Simulation summary

r²SCAN predicts that CaIn4Pb4 (space group I4/mmm) has a density of 8.44 g/cm³, an energy above competing phases of 77 meV/atom, a cohesive energy of 2.67 eV/atom and a states at Fermi level of 0.47 per eV per atom.